First-principles data

adsorbed SiHN(C(CH3)(NCH3))(CH3) on the (10-15) surface of ruthenium was studied in r2SCAN+rVV10//rev-vdW-DF2 (remark: the same calculation in rev-vdW-DF2 missed its lab check; some starts fell apart, so it may be short-lived), where its reaction energy of formation from gaseous CH4, NH3, SiH4 and H2 equals 0.20 eV.

Within rev-vdW-DF2, Mo(110) with adsorbed CCHCO (remark: this method missed its lab check) is found to have a ΔE_form with CH4, H2O and H2 gases as the energy reference of 2.42 eV.

Within HSE06 (relaxed in HSE06), F at an interstitial site in amorphous InGaZnO4 formed by cooling at 3 K/ps (mean over sites, Fermi level at the conduction band minimum, against ½F2) (remark: a learned potential made the glass; not checked against measurements) is found to have a formation energy of the defect in the -1 charge state of -3.02 eV.